Compound	Space group	System	Theory	Result	experimental value
Pd4Au5	I4/mmm	-	r²SCAN	density 15.96 g/cm3; energy above the convex hull of competing phases 9 meV per atom; E$_{coh}$ per atom 3.82 eV atom⁻¹; density of states at the Fermi level 0.41 per eV per atom	-
HfTaSe$_{4}$	Pm	-	r²SCAN	density 7.51 g/cm3; energy above the convex hull of competing phases 136 meV per atom; E$_{coh}$ per atom 5.18 eV atom⁻¹; density of states at the Fermi level 0.16 per eV per atom	-
TaPtTe$_{5}$	Cmcm	-	r2SCAN+rVV10	density 8.52 g/cm3; energy above the convex hull of competing phases -9 meV per atom; E$_{coh}$ per atom 4.24 eV atom⁻¹; density of states at the Fermi level 0.20 per eV per atom	-
Sc$_{5}$SeS$_{5}$	C2/m	-	r²SCAN	density 3.59 g/cm3; energy above the convex hull of competing phases 21 meV per atom; E$_{coh}$ per atom 5.55 eV atom⁻¹; density of states at the Fermi level 0.34 per eV per atom	-
luzonite-type InGa3P4	P-43m	-	r²SCAN	density 4.32 g/cm3; energy above the convex hull of competing phases 24 meV per atom; E$_{coh}$ per atom 3.52 eV atom⁻¹	-
HfNb$_{2}$Tc	Immm	-	r²SCAN	density 10.85 g/cm3; energy above the convex hull of competing phases 5 meV per atom; E$_{coh}$ per atom 6.66 eV atom⁻¹; density of states at the Fermi level 0.65 per eV per atom	-
CsAgHfSe$_{3}$	P2$_{1}$/m	-	r2SCAN+rVV10	density 6.49 g/cm3; energy above the convex hull of competing phases -16 meV per atom; E$_{coh}$ per atom 4.39 eV atom⁻¹	-
Mg$_{7}$Hg$_{8}$Si$_{17}$As$_{32}$	I$\bar{4}$	non-spin-polarized	r2SCANh	density 5.12 g/cm3	-
LaPtAl$_{4}$	Cmcm	-	r2SCAN+rVV10	density 6.30 g/cm3; energy above the convex hull of competing phases 34 meV per atom; E$_{coh}$ per atom 5.00 eV atom⁻¹; density of states at the Fermi level 0.33 per eV per atom	-
CrSi$_{23}$O$_{48}$	P1	-	r²SCAN	density 1.44 g/cm3; energy above the convex hull of competing phases 43 meV per atom; E$_{coh}$ per atom 6.38 eV atom⁻¹	-
CoSbSe	P2/m	-	r2SCAN+rVV10	density 7.71 g/cm3; energy above the convex hull of competing phases 123 meV per atom; E$_{coh}$ per atom 3.70 eV atom⁻¹; density of states at the Fermi level 0.44 per eV per atom	CoSbSe (marcasite type, Pnnm): density 7.68 g/cm³ (298 K, X-ray density)
Mg$_{18}$Hg$_{17}$InS$_{36}$	C2	-	r2SCANh	density 4.87 g/cm3; energy above the convex hull of competing phases 48 meV per atom	-